Computed values

PBEsol on HSE06 geometries gives an N dangling bond (backed by two Si) (charge 0; spin moment 1 μB; 4.4 Å into the amorphous Si3N4 from the interface; nearest its centre are N at 0.0 Å, Si at 1.7 Å and Si at 1.7 Å) in a stack of SiO₂/Si₃N₄ (remark: atoms' shifts narrowly missed their lab check; one small model of the interface) a defect-induced initial-state N 1s core-level shift for one atom 0.0 Å from the defect center of 0.01 eV, an initial-state Si 2p BE shift due to the defect for the atom with the lower of 2 distinct values 1.7 Å from its center of -0.27 eV, an initial-state Si 2p BE shift due to the defect for the atom with the higher of 2 distinct values 1.7 Å from its center of -0.11 eV, an initial-state N 1s BE shift due to the defect for the atom with the lower of 2 distinct values 2.7 Å from its center of -0.16 eV, an initial-state N 1s BE shift due to the defect for the atom with the higher of 2 distinct values 2.7 Å from its center of 0.32 eV and a defect-induced initial-state N 1s core-level shift for one atom 2.8 Å from the defect center of 0.04 eV.

PBEsol on HSE06 geometries predicts that interstitial H (charge +1; 1.4 Å into the Al0.25Ga0.75N from the interface at the metal face (0001) of Al0.25Ga0.75N; nearest its centre are H at 0.0 Å, N at 1.0 Å and Ga at 2.0 Å) in a stack of Si3N4 on the polar faces of Al0.25Ga0.75N (remark: atoms' shifts narrowly missed their lab check; one small model of the interface) has an initial-state N 1s BE shift due to the defect for the atom with the lower of 2 distinct values 2.7 Å from its center of 0.38 eV, an initial-state N 1s BE shift due to the defect for the atom with the higher of 2 distinct values 2.7 Å from its center of 0.69 eV, a defect-induced initial-state N 1s core-level shift for one atom 2.8 Å from the defect center of 0.73 eV, a defect-induced initial-state Si 2p core-level shift for one atom 3.0 Å from the defect center of 0.48 eV, a defect-induced initial-state Ga 2p core-level shift for one atom 3.1 Å from the defect center of 0.38 eV and a defect-induced initial-state N 1s core-level shift for one atom 3.1 Å from the defect center of 0.38 eV.